{"compound": "ordered In0.125Al0.875N", "space_group": "Cm", "system": "Li-on-In substitution (LiIn), ordered alloy", "method": "HSE06", "distance between Li and its nearest neighbor N in the -1 charge state [Å]": 1.93, "magnitude of the Li displacement from its lattice site for defect charge -1 [Å]": 0.20, "distance between Li and its nearest neighbor N in the -2 charge state [Å]": 1.99, "magnitude of the Li displacement from its lattice site for defect charge -2 [Å]": 0.02}
{"compound": "YAl3N4", "space_group": "Cm", "system": "Li on Y's site, an ordered alloy", "method": "HSE06", "distance between Li and its nearest neighbor N in the -2 charge state [Å]": 1.99, "magnitude of the Li displacement from its lattice site for defect charge -2 [Å]": 0.04}